Computed values

Q: What does HSE06 on r2SCAN geometries give for a Ga atom (neighbours O at 1.87, 1.95, 1.95 and 1.98 Å; H at 1.72 Å; nearest metal Zn at 2.90 Å; 1.72 Å from the defect) at interstitial H (charge -1; as H on metal; nearest metals Ga at 1.7 Å, In at 1.9 Å, Zn at 2.7 Å, In at 3.1 Å and Zn at 3.2 Å) in amorphous indium gallium zinc oxide with an atomic ratio of In:Ga:Zn = 1:1:2 (remark: such values missed their lab check; a learned potential made the glass; usually not the lowest form at this charge)?
A: The C_Q(⁷¹Ga) is 16.8 MHz and the EFG asymmetry parameter η is 0.48.

Q: What does r2SCAN give for a Ga atom (bonded to 4 O; 2.67 Å from the defect) at an O vacancy (charge 0; the missing O was bonded to 2 Ga and 1 Zn; nearest metals Zn at 1.6 Å, Ga at 1.6 Å, Ga at 2.7 Å, Zn at 3.7 Å and Ga at 3.7 Å) in amorphous Ga-Zn oxide (Ga:Zn = 1:1) (remark: such values missed their lab check; a learned potential made the glass)?
A: The C_Q(⁷¹Ga) is -21.0 MHz and the EFG asymmetry parameter η is 0.85.

Q: What does r2SCAN give for a Ga atom (neighbours O at 1.80, 1.82 and 1.85 Å; H at 1.67 Å; nearest metal Ga at 2.83 Å; 1.67 Å from the defect) at an O vacancy holding one H (charge +1; as H on metal; the missing O was bonded to 2 Ga and 1 Zn; nearest metals Ga at 2.0 Å, Ga at 2.0 Å, Zn at 2.9 Å, Ga at 3.2 Å and Ga at 3.3 Å) in amorphous In-Ga-Zn oxide (In:Ga:Zn = 1:3:2) (remark: such values missed their lab check; a learned potential made the glass)?
A: The C_Q(⁷¹Ga) is 15.1 MHz and the EFG asymmetry parameter η is 0.87.

Task: estimate the HSE06 on r2SCAN geometries result for a Ga atom (bonded to 4 O; 2.77 Å from the defect) at interstitial H (charge +1; as a hydroxyl; nearest metals Ga at 2.4 Å, In at 2.7 Å, Ga at 2.8 Å, Zn at 2.9 Å and In at 3.5 Å) in underdense amorphous InGaZnO₄ of density 5.53 g/cm³ (remark: such values missed their lab check; a learned potential made the glass).
Answer: C_Q(⁷¹Ga) 13.7 MHz

Q: What does HSE06 on r2SCAN geometries give for a Ga atom (bonded to 4 O; 3.75 Å from the defect) at an O vacancy holding one H (charge -1; as H on metal; the missing O was bonded to 3 Ga; nearest metals Ga at 1.6 Å, In at 1.8 Å, Ga at 2.1 Å, Ga at 3.1 Å and Ga at 3.4 Å) in amorphous In-Ga oxide (In:Ga = 1:5) (remark: such values missed their lab check; a learned potential made the glass; metals trap two of the electrons, and in HSE06 such forms are almost never as stable as charge +1; the sign means little, as η is near 1)?
A: The C_Q(⁷¹Ga) is 18.3 MHz.

Task: estimate the HSE06 on r2SCAN geometries result for a Ga atom (bonded to 4 O at 1.80 to 1.87 Å) (the lower in coupling of 2 such) in amorphous indium gallium zinc oxide with an atomic ratio of In:Ga:Zn = 1:4:1 (pristine structure from quench run 2) (remark: such values missed their lab check; a learned potential made the glass).
Answer: C_Q(⁷¹Ga) 14.5 MHz

Q: What does LAK on r2SCAN geometries give for a Ga atom (bonded to 4 O; to 5 O without the defect; 3.34 Å from the defect) at interstitial H (charge +1; as a hydroxyl; nearest metals In at 2.7 Å, Ga at 2.9 Å, In at 2.9 Å, Ga at 3.2 Å and Ga at 3.3 Å) in amorphous indium gallium zinc oxide with an atomic ratio of In:Ga:Zn = 1:2:1 (remark: such values missed their lab check; a learned potential made the glass; includes a lasting rearrangement of the glass; the sign means little, as η is near 1)?
A: The C_Q(⁷¹Ga) is 17.5 MHz.

Task: estimate the r2SCAN with semicore states result for a Ga atom (bonded to 4 O at 1.83 to 1.87 Å) (the higher in coupling of 2 such) in non-crystalline In-Ga oxide of metal composition In:Ga = 1:1 (pristine structure from quench run 3) (remark: such values missed their lab check; a learned potential made the glass).
Answer: C_Q(⁷¹Ga) 10.6 MHz

Task: estimate the LAK on r2SCAN geometries result for a Ga atom (bonded to 4 O; 2.07 Å from the defect) at an O vacancy (charge +2; the missing O was bonded to 3 In and 1 Ga; nearest metals Ga at 2.1 Å, In at 2.5 Å, In at 2.5 Å, In at 2.6 Å and Zn at 2.8 Å) in amorphous indium gallium zinc oxide with an atomic ratio of In:Ga:Zn = 4:1:1 (remark: such values missed their lab check; a learned potential made the glass; the sign means little, as η is near 1).
Answer: C_Q(⁷¹Ga) 20.3 MHz

Task: estimate the HSE06 on r2SCAN geometries result for a Ga atom (bonded to 4 O at 1.80 to 1.90 Å) in glassy Ga₂O₃ (pristine structure from quench run 1) (remark: such values missed their lab check; a learned potential made the glass; the sign means little, as η is near 1).
Answer: C_Q(⁷¹Ga) 21.2 MHz

Task: estimate the LAK on r2SCAN geometries result for a Ga atom (bonded to 4 O; 3.88 Å from the defect) at an O vacancy (charge 0; the missing O was bonded to 1 Ga and 3 Zn; nearest metals Zn at 1.5 Å, Ga at 1.7 Å, Zn at 2.0 Å, Zn at 3.1 Å and Zn at 3.2 Å) in non-crystalline Ga-Zn oxide of metal composition Ga:Zn = 1:2 (remark: such values missed their lab check; a learned potential made the glass).
Answer: C_Q(⁷¹Ga) 17.2 MHz

Task: estimate the r2SCAN result for a Ga atom (bonded to 4 O; to 5 O without the defect; 3.79 Å from the defect) at an O vacancy (charge +2; the missing O was bonded to 1 Ga and 2 Zn; nearest metals Ga at 1.8 Å, Zn at 2.6 Å, Zn at 3.0 Å, Zn at 3.3 Å and Zn at 3.5 Å) in amorphous indium gallium zinc oxide with an atomic ratio of In:Ga:Zn = 1:3:6 (remark: such values missed their lab check; a learned potential made the glass; includes a lasting rearrangement of the glass).
Answer: C_Q(⁷¹Ga) 17.2 MHz and EFG asymmetry parameter η 0.80

Task: estimate the r2SCAN with semicore states result for a Ga atom (bonded to 4 O at 1.82 to 1.86 Å) (the 2nd highest in coupling of 3 such) in amorphous Ga-Zn oxide (Ga:Zn = 5:1) (defect-free, quenched sample 1) (remark: such values missed their lab check; a learned potential made the glass).
Answer: C_Q(⁷¹Ga) 8.9 MHz

Q: What does LAK on r2SCAN geometries give for a Ga atom (with a share of the trapped electrons; neighbours O at 1.87, 1.88 and 1.95 Å; nearest metal Zn at 2.72 Å; 1.56 Å from the defect) at an O vacancy (charge 0; the missing O was bonded to 1 Ga and 2 Zn; nearest metals Ga at 1.6 Å, Zn at 1.7 Å, Zn at 1.8 Å, In at 3.0 Å and Ga at 3.4 Å) in amorphous indium gallium zinc oxide with an atomic ratio of In:Ga:Zn = 5:1:3 (remark: such values missed their lab check; a learned potential made the glass)?
A: The C_Q(⁷¹Ga) is 14.0 MHz and the EFG asymmetry parameter η is 0.21.

Q: What does r2SCAN give for a Ga atom (bonded to 4 O at 1.78 to 1.97 Å) in amorphous Ga-Zn oxide (Ga:Zn = 1:5) (defect-free, quenched sample 1) (remark: such values missed their lab check; a learned potential made the glass)?
A: The C_Q(⁷¹Ga) is 26.7 MHz and the EFG asymmetry parameter η is 0.34.

Task: estimate the LAK on r2SCAN geometries result for a Ga atom (bonded to 4 O; to 5 O without the defect; 3.45 Å from the defect) at interstitial H (charge -1; as a hydroxyl; nearest metals Ga at 2.4 Å, Zn at 2.6 Å, Zn at 2.8 Å, In at 2.9 Å and Ga at 3.0 Å) in amorphous In-Ga-Zn oxide (In:Ga:Zn = 4:2:3) (remark: such values missed their lab check; a learned potential made the glass; metals trap two of the electrons, and in HSE06 such forms are almost never as stable as charge +1).
Answer: C_Q(⁷¹Ga) -16.5 MHz

Task: estimate the HSE06 on r2SCAN geometries result for a Ga atom (bonded to 4 O; 3.60 Å from the defect) at interstitial H (charge -1; as H on metal; nearest metals Ga at 1.6 Å, In at 1.9 Å, Ga at 2.7 Å, Zn at 3.1 Å and Ga at 3.2 Å) in amorphous indium gallium zinc oxide with an atomic ratio of In:Ga:Zn = 2:2:1 (remark: such values missed their lab check; a learned potential made the glass; usually not the lowest form at this charge).
Answer: C_Q(⁷¹Ga) 14.7 MHz

Task: estimate the r2SCAN with semicore states result for a Ga atom (bonded to 6 O at 1.89 to 2.10 Å) in amorphous indium gallium zinc oxide with an atomic ratio of In:Ga:Zn = 2:1:2 (pristine structure from quench run 4) (remark: such values missed their lab check; a learned potential made the glass; the sign means little, as η is near 1).
Answer: C_Q(⁷¹Ga) 15.4 MHz

Task: estimate the HSE06 on r2SCAN geometries result for a Ga atom (bonded to 4 O; to 5 O without the defect; 2.75 Å from the defect) at interstitial H (charge -1; as H on metal; nearest metals In at 1.9 Å, In at 1.9 Å, Ga at 2.7 Å, Zn at 3.0 Å and Zn at 3.0 Å) in amorphous indium gallium zinc oxide with an atomic ratio of In:Ga:Zn = 3:1:1 (remark: such values missed their lab check; a learned potential made the glass; usually not the lowest form at this charge; includes a lasting rearrangement of the glass).
Answer: C_Q(⁷¹Ga) 22.7 MHz

Q: What does LAK on r2SCAN geometries give for a Ga atom (bonded to 4 O at 1.80 to 1.91 Å) (the higher in coupling of 2 such) in amorphous indium gallium zinc oxide with an atomic ratio of In:Ga:Zn = 2:1:1 (pristine structure from quench run 1) (remark: such values missed their lab check; a learned potential made the glass)?
A: The C_Q(⁷¹Ga) is 19.1 MHz.

Task: estimate the LAK on r2SCAN geometries result for a Ga atom (bonded to 5 O; 2.57 Å from the defect) at interstitial H (charge +1; as a hydroxyl; nearest metals Ga at 2.5 Å, Ga at 2.6 Å, Ga at 2.6 Å, In at 2.8 Å and In at 2.9 Å) in non-crystalline In-Ga oxide of metal composition In:Ga = 2:1 (remark: such values missed their lab check; a learned potential made the glass).
Answer: C_Q(⁷¹Ga) -5.1 MHz

Task: estimate the HSE06 on r2SCAN geometries result for a Ga atom (neighbours O at 1.89, 1.91, 2.04, 2.05 and 2.09 Å; nearest metal Ga at 3.02 Å; 3.66 Å from the defect) at interstitial H (charge +1; as a hydroxyl; nearest metals Ga at 2.4 Å, In at 2.5 Å, Ga at 2.6 Å, In at 2.7 Å and Ga at 2.8 Å) in amorphous In-Ga oxide (In:Ga = 1:2) (remark: such values missed their lab check; a learned potential made the glass).
Answer: C_Q(⁷¹Ga) 26.9 MHz and EFG asymmetry parameter η 0.25

Task: estimate the HSE06 on r2SCAN geometries result for a Ga atom (bonded to 5 O; 3.12 Å from the defect) at an O vacancy (charge +2; the missing O was bonded to 3 In and 1 Ga; nearest metals In at 2.2 Å, Ga at 2.3 Å, In at 2.3 Å, In at 2.8 Å and Ga at 3.1 Å) in non-crystalline In-Ga oxide of metal composition In:Ga = 3:1 (remark: such values missed their lab check; a learned potential made the glass).
Answer: C_Q(⁷¹Ga) 15.8 MHz

Q: What does r2SCAN with semicore states give for a Ga atom (bonded to 4 O at 1.82 to 1.93 Å) in non-crystalline Ga-Zn oxide of metal composition Ga:Zn = 2:1 (pristine structure from quench run 1) (remark: such values missed their lab check; a learned potential made the glass; the sign means little, as η is near 1)?
A: The C_Q(⁷¹Ga) is 24.4 MHz.